At the r2SCAN+rVV10 level, Ru2P2Se (space group P21/c) shows a crystallographic density Dx of 7.47 g cm⁻³, a formation energy ΔEcp relative to the most competing phases of 126 meV/atom and an E_coh of 5.19 eV per atom.